{"formula": "MgScCu2", "sg": "P4/mmm", "xc": "PET-OMat-S (machine-learned potential)", "elastic stiffness constant C44 [GPa]": 44.82, "Poisson's ratio from the Hill-averaged bulk and shear moduli": 0.289, "isotropic aggregate V_P [km/s]": 4.908, "S-wave velocity of the polycrystalline material [km/s]": 2.675, "Debye temperature derived from elastic moduli [K]": 348.4}
{"formula": "Br2 Cl2 Cs2 Zn1", "sg": "I4/mmm", "xc": "PET-OMAD-S (machine-learned potential)", "elastic stiffness constant C44 [GPa]": 3.50, "Poisson's ratio from the Hill-averaged bulk and shear moduli": 0.311, "isotropic aggregate V_P [km/s]": 2.537, "S-wave velocity of the polycrystalline material [km/s]": 1.328, "Debye temperature derived from elastic moduli [K]": 139.3}
{"formula": "Au2 Sc1 Sn1", "sg": "I4/mmm", "xc": "DFT (PBEsol)", "elastic stiffness constant C44 [GPa]": 43.28, "unscreened plasma energy averaged over polarisation directions [eV]": 6.142, "ω_p (basal plane) [eV]": 6.141, "ħω_p,c [eV]": 6.144, "directionally averaged resistivity–mean free path product [10⁻¹⁶ Ω m²]": 11.73, "in-plane ρ_0 × λ (⊥ c) [10⁻¹⁶ Ω m²]": 11.69}
{"formula": "Ga4AlPAs4", "sg": "R3m", "xc": "GFN1-xTB (tight binding)", "elastic stiffness constant C44 [GPa]": 27.65, "Poisson's ratio from the Hill-averaged bulk and shear moduli": 0.277, "H_V (empirical estimate) [GPa]": 4.669, "isotropic aggregate V_P [km/s]": 4.696, "S-wave velocity of the polycrystalline material [km/s]": 2.608, "Debye temperature derived from elastic moduli [K]": 303.0}
{"formula": "Li1 Lu1 Pt1 Sn1", "sg": "F-43m", "xc": "SG4", "elastic stiffness constant C44 [GPa]": 87.30, "Poisson's ratio from the Hill-averaged bulk and shear moduli": 0.263, "isotropic aggregate V_P [km/s]": 4.090, "S-wave velocity of the polycrystalline material [km/s]": 2.321, "Debye temperature derived from elastic moduli [K]": 294.6}
{"formula": "Mn2 O6 Sn1 Zn1", "sg": "R3", "xc": "PET-OMat-S (machine-learned potential)", "elastic stiffness constant C44 [GPa]": 40.77, "Poisson's ratio from the Hill-averaged bulk and shear moduli": 0.329, "isotropic aggregate V_P [km/s]": 6.098, "S-wave velocity of the polycrystalline material [km/s]": 3.075, "Debye temperature derived from elastic moduli [K]": 456.9}
{"formula": "Ga1 O4 V1", "sg": "I-4", "xc": "PET-OMAD-S (machine-learned potential)", "elastic stiffness constant C44 [GPa]": 12.02, "Poisson's ratio from the Hill-averaged bulk and shear moduli": 0.056}
{"formula": "Al5 N2 P3", "sg": "R3m", "xc": "PET-MAD-S 1.6 (machine-learned potential)", "elastic stiffness constant C44 [GPa]": 55.59, "Poisson's ratio from the Hill-averaged bulk and shear moduli": 0.262, "H_V (empirical estimate) [GPa]": 8.970, "isotropic aggregate V_P [km/s]": 8.349, "S-wave velocity of the polycrystalline material [km/s]": 4.740, "Debye temperature derived from elastic moduli [K]": 621.8}
{"formula": "Ag1 Ga1 Mn2 Te4", "sg": "I-42m", "xc": "MACE-MPA-0 (machine-learned potential)", "remark": "not the ground state", "elastic stiffness constant C44 [GPa]": 18.43, "Poisson's ratio from the Hill-averaged bulk and shear moduli": 0.348, "isotropic aggregate V_P [km/s]": 3.289, "S-wave velocity of the polycrystalline material [km/s]": 1.586, "Debye temperature derived from elastic moduli [K]": 166.9}
{"formula": "SrPt3In2", "sg": "P6/mmm", "xc": "PET-MAD-S 1.6 (machine-learned potential)", "elastic stiffness constant C44 [GPa]": 52.05, "Poisson's ratio from the Hill-averaged bulk and shear moduli": 0.297, "isotropic aggregate V_P [km/s]": 3.902, "S-wave velocity of the polycrystalline material [km/s]": 2.098, "Debye temperature derived from elastic moduli [K]": 252.7}
{"formula": "Sr2HgP2", "sg": "I4/mmm", "xc": "BLYP", "elastic stiffness constant C44 [GPa]": -4.18}
{"formula": "Br2 Ca1 Cd1", "sg": "R-3m", "xc": "DFT (PBEsol)", "elastic stiffness constant C44 [GPa]": -0.68}
{"formula": "Ge4 S3 Se4 Sn3", "sg": "R3m", "xc": "SevenNet-l3i5 (machine-learned potential)", "elastic stiffness constant C44 [GPa]": 17.05, "Poisson's ratio from the Hill-averaged bulk and shear moduli": 0.327, "isotropic aggregate V_P [km/s]": 3.189, "S-wave velocity of the polycrystalline material [km/s]": 1.616, "Debye temperature derived from elastic moduli [K]": 185.3}
{"formula": "AgHg2TlTe4", "sg": "I-42m", "xc": "DFT (PBEsol)", "elastic stiffness constant C44 [GPa]": 19.34, "Poisson's ratio from the Hill-averaged bulk and shear moduli": 0.355, "isotropic aggregate V_P [km/s]": 2.829, "S-wave velocity of the polycrystalline material [km/s]": 1.342, "Debye temperature derived from elastic moduli [K]": 138.4}
{"formula": "Al7 As3 Sb4", "sg": "R3m", "xc": "PET-MAD-S 1.6+D3(BJ) (machine-learned potential)", "elastic stiffness constant C44 [GPa]": 29.98, "Poisson's ratio from the Hill-averaged bulk and shear moduli": 0.264, "H_V (empirical estimate) [GPa]": 4.961, "isotropic aggregate V_P [km/s]": 5.014, "S-wave velocity of the polycrystalline material [km/s]": 2.838, "Debye temperature derived from elastic moduli [K]": 316.4}
{"formula": "ordered BeSe0.4Te0.6", "sg": "I-4m2", "xc": "GFN1-xTB (tight binding)", "elastic stiffness constant C44 [GPa]": 77.01, "Poisson's ratio from the Hill-averaged bulk and shear moduli": 0.215, "isotropic aggregate V_P [km/s]": 5.828, "S-wave velocity of the polycrystalline material [km/s]": 3.513, "Debye temperature derived from elastic moduli [K]": 428.0}
{"formula": "Se4 Tl2 Zn1", "sg": "I-42m", "xc": "DFT (LDA)", "elastic stiffness constant C44 [GPa]": 25.41, "Poisson's ratio from the Hill-averaged bulk and shear moduli": 0.294, "isotropic aggregate V_P [km/s]": 2.886, "S-wave velocity of the polycrystalline material [km/s]": 1.560, "Debye temperature derived from elastic moduli [K]": 173.1}
{"formula": "Al1 Cu1 Ni1 Pd1", "sg": "I-4m2", "xc": "MACE-MPA-0 (machine-learned potential)", "elastic stiffness constant C44 [GPa]": 89.57, "Poisson's ratio from the Hill-averaged bulk and shear moduli": 0.365, "isotropic aggregate V_P [km/s]": 5.115, "S-wave velocity of the polycrystalline material [km/s]": 2.356, "Debye temperature derived from elastic moduli [K]": 336.7}
{"formula": "Be4 Cs1 P3", "sg": "P4/mmm", "xc": "MACE-MPA-0 (machine-learned potential)", "elastic stiffness constant C44 [GPa]": 36.24, "Poisson's ratio from the Hill-averaged bulk and shear moduli": 0.235, "isotropic aggregate V_P [km/s]": 5.847, "S-wave velocity of the polycrystalline material [km/s]": 3.442, "Debye temperature derived from elastic moduli [K]": 441.7}
{"formula": "Ag1 Co1 Ni2", "sg": "R-3m", "xc": "EAM (force field)", "elastic stiffness constant C44 [GPa]": 31.98, "Poisson's ratio from the Hill-averaged bulk and shear moduli": 0.356, "isotropic aggregate V_P [km/s]": 4.470, "S-wave velocity of the polycrystalline material [km/s]": 2.115, "Debye temperature derived from elastic moduli [K]": 302.1}
{"formula": "Pt2 Sc1 Ti1", "sg": "P4/mmm", "xc": "PET-OMat-S (machine-learned potential)", "remark": "doubtful: the cell is unstable against strain in DFT", "elastic stiffness constant C44 [GPa]": 42.19, "Poisson's ratio from the Hill-averaged bulk and shear moduli": 0.397}
{"formula": "Au2 Cu1 Sb1 Se4", "sg": "I-42m", "xc": "PET-MAD-S 1.6 (machine-learned potential)", "elastic stiffness constant C44 [GPa]": 10.87, "maximum phonon frequency at Γ (simulation cell) [cm^-1]": 187.6, "Poisson's ratio from the Hill-averaged bulk and shear moduli": 0.431, "isotropic aggregate V_P [km/s]": 3.174, "S-wave velocity of the polycrystalline material [km/s]": 1.101, "Debye temperature derived from elastic moduli [K]": 126.8}
{"formula": "ordered Rb0.5Cs0.5CdAs", "sg": "P-3m1", "xc": "SevenNet-l3i5 (machine-learned potential)", "elastic stiffness constant C44 [GPa]": 6.91, "Poisson's ratio from the Hill-averaged bulk and shear moduli": 0.254, "isotropic aggregate V_P [km/s]": 2.773, "S-wave velocity of the polycrystalline material [km/s]": 1.592, "Debye temperature derived from elastic moduli [K]": 159.8}
{"formula": "ordered W0.5Mo0.5SiC2", "sg": "P3m1", "xc": "PET-OMat-S (machine-learned potential)", "elastic stiffness constant C44 [GPa]": 21.63, "Poisson's ratio from the Hill-averaged bulk and shear moduli": 0.380}